First-principles data

| formula | system | method | remark | indium-115 quadrupolar coupling C_Q [MHz] | EFG asymmetry parameter η |
|---|---|---|---|---|---|
| a-InGaZnO4 | In atom (with a share of the trapped electrons; neighbours O at 2.11, 2.16 and 2.34 Å; nearest metal Ga at 2.62 Å; 1.58 Å from the defect) at an O vacancy (charge 0; the missing O was bonded to 1 In, 1 Ga and 1 Zn; nearest metals In at 1.6 Å, Ga at 1.6 Å, Zn at 2.7 Å, Zn at 3.1 Å and Ga at 3.4 Å) | HSE06 on r2SCAN geometries | such values missed their lab check, which had only other elements; a learned potential made the glass; the sign means little, as η is near 1 | 427 | 0.97 |